DFT results

crystal	symmetry	system	method	B0 [GPa]
Sn3PbO8	Pm	-	SevenNet-0 (machine-learned potential)	98
rhombohedral KLaSeTe	R3m	-	PET-OMAD-S (machine-learned potential)	29
tetragonal Co3Ga2Al intermetallic	P4/mmm	-	PET-OMat-S (machine-learned potential)	172
rocksaline MgMoN2	-	pressure: 6 GPa	PET-OMAD-S (machine-learned potential)	281
KMg4PAs2	P4/mmm	-	DFT (PBEsol)	29
monoclinic ordered In0.2Ga0.6Al0.2P	Cm	-	DFT (PBEsol)	81
tetragonal barium palladium phosphide BaPd2P2	I4/mmm	-	MACE-MPA-0 (machine-learned potential)	63
tetragonal ordered Zr0.5Hf1.5Ta	P4/mmm	-	SevenNet-0 (machine-learned potential)	109
CaCu2Se2	P-3m1	-	SevenNet-0 (machine-learned potential)	60
rhombohedral potassium fluoride KF3	R-3m	-	DFT (PBEsol)	26
Fr2TlScCl6	Fm-3m	-	PBEsol+SOC	22
rhombohedral yttrium gallium selenide YGaSe2	R-3m	-	PET-OMat-S (machine-learned potential)	38
cubic ordered Zr3In0.5Al0.5	Pm-3	-	SevenNet-l3i5 (machine-learned potential)	86
trigonal Al6NP4As	P3m1	-	GFN1-xTB (tight binding)	71
monoclinic Rb2AcYTe2S2	P2/m	-	DFT (PBEsol)	31
rhombohedral KInC2O6	R-3	-	DFT (PBEsol)	52
Ba3Zn2Sb4	C2/m	-	MACE-MPA-0 (machine-learned potential)	26
orthorhombic ordered Zr0.75Ti1.25N	Imm2	-	DFT (PBEsol)	203
orthorhombic zinc bismuth bromide ZnBiBr	Cmcm	-	HSE06+D3(BJ)	25
triclinic ordered Hf0.5Zr0.25Ti0.25SSe	P1	-	PET-OMAD-S+D3(BJ) (machine-learned potential)	47
ErCoSi	P4/nmm	-	SevenNet-0 (machine-learned potential)	70
rhombohedral cesium copper antimonide Cs5CuSb2	R-3m	-	DFT (PBEsol)	14
NbMoSSe3	P3m1	-	rVV10	50
tetragonal NiPdIn2 intermetallic	P4/mmm	-	DFT (r2SCAN)	135